DFT results

| formula | symmetry | theory | lightness (L*) | a* | CIE 1976 b* coordinate | chroma C* |
|---|---|---|---|---|---|---|
| La5S6 | C2/m | r2SCAN+rVV10 | 39 | -12 | -7 | 14 |
| SnPd3Ca2 | R-3m | r2SCAN | 84 | -2 | 13 | 13 |
| Zn5Pd2Y | Immm | r2SCAN | 89 | 0.00 | 14 | 14 |
| Ag2Pd4Ba3 | C2/m | r2SCAN | 70 | 0.00 | 0.00 | 0.00 |
| Zr8Bi2S | C2/m | r2SCAN | 76 | 0.00 | 2 | 2 |
| PuBaN2 | P63/mmc | r2SCAN | 59 | 4 | 1 | 4 |
| Ir4Zn2InSn | P4/mmm | r2SCAN | 76 | -3 | 4 | 5 |
| Ni3Fe | R-3m | r2SCAN | 85 | -2 | 2 | 2 |
| Y6SbTe3S2 | C2/m | r2SCAN+rVV10 | 60 | 6 | 5 | 8 |
| Pt2CoTe6 | C2/m | r2SCAN+rVV10 | 74 | -1 | 1 | 1 |
| AlRuMnV | F-43m | r2SCAN | 80 | 2 | 5 | 5 |
| SrLaAuZn | P4mm | r2SCAN | 83 | -6 | 11 | 12 |
| Ga2ZnPt2La | P-3m1 | r2SCAN | 76 | 4 | 7 | 8 |
| TaTiGe2Sb2 | P4mm | r2SCAN | 78 | -1 | -1 | 2 |
| CaCu2Si2 | I4/mmm | r2SCAN | 66 | 4 | -4 | 6 |
| Zr6ZnGa | Pm-3 | r2SCAN | 83 | 3 | -1 | 3 |
| SrAgSn3 | I4mm | r2SCAN | 80 | -1 | -3 | 3 |
| CaYGa2 | P4/mmm | r2SCAN | 83 | -1 | -4 | 4 |
| AlCd3Pt4 | P4/mmm | r2SCAN | 79 | 4 | 6 | 7 |
| Al4Ru5Zr | P4/mmm | r2SCAN | 69 | -2 | -5 | 5 |
| ZnAu8 | I4/mmm | r2SCAN | 88 | 5 | 31 | 31 |
| Sn2Cu4Zr3 | P-62m | r2SCAN | 77 | -1 | 3 | 3 |
| NiCoTi4 | P4/mmm | r2SCAN | 80 | -2 | 5 | 5 |
| Ag2NaF4 | I41/amd | r2SCAN | 31 | 3 | -10 | 10 |
| GaCr4C2As | P-6m2 | r2SCAN | 77 | 2 | 5 | 5 |
| V2GaSn2 | Cmce | r2SCAN | 78 | 0.00 | 3 | 3 |
| Mo2B3 | Cmcm | r2SCAN | 84 | 0.00 | 7 | 7 |
| Tl3WO7 | Cmcm | r2SCAN | 54 | -2 | -6 | 6 |
| Sn4InBa | Immm | r2SCAN | 86 | 1 | 0.00 | 1 |
| Pd9Mg2Sc | P4/mmm | r2SCAN | 81 | -4 | -4 | 6 |
| RhLa2Ge3 | Fmmm | r2SCAN | 75 | 0.00 | 3 | 3 |
| Al3AgLa | I-4m2 | r2SCAN | 80 | 1 | -4 | 4 |